compound & symmetry & method & result \\
\hline
orthorhombic Cu$_{2}$MgSiS$_{4}$ & Pmn2$_{1}$, orthorhombic & DFT (r2SCAN) & elastic constant C$_{11}$ 125 GPa; elastic constant C$_{12}$ 63.0 GPa; elastic constant C$_{13}$ 54.3 GPa; elastic constant C$_{22}$ 118 GPa; elastic constant C$_{23}$ 49.4 GPa; elastic constant C$_{33}$ 147 GPa \\
orthorhombic SrCaSn$_{2}$O$_{6}$ & Pmc2$_{1}$, orthorhombic & DFT (r2SCAN) & elastic constant C$_{44}$ 86.8 GPa; elastic constant C$_{55}$ 98.2 GPa; elastic constant C$_{66}$ 84.3 GPa \\
WMoS4 & P-6m2 & r2SCAN+rVV10 and r2SCAN & elastic constant C$_{11}$ 245 GPa; elastic constant C$_{12}$ 60.2 GPa; elastic constant C$_{13}$ 10.4 GPa; elastic constant C$_{33}$ 48.6 GPa; elastic constant C$_{44}$ 15.5 GPa \\
rhombohedral magnesium hafnate & R3c, rhombohedral & DFT (r2SCAN) & elastic constant C$_{11}$ 315 GPa; elastic constant C$_{12}$ 125 GPa; elastic constant C$_{13}$ 101 GPa; elastic constant C$_{33}$ 273 GPa; elastic constant C$_{44}$ 102 GPa; elastic constant C$_{14}$ 4.6 GPa \\